Calculated properties

Compound  Space group  Theory  D(E) averaged from about 0.2 eV below to about 0.2 eV above E_F [states/eV per atom]
CaAuInGa  C2/m, monoclinic  BEEF-vdW  0.317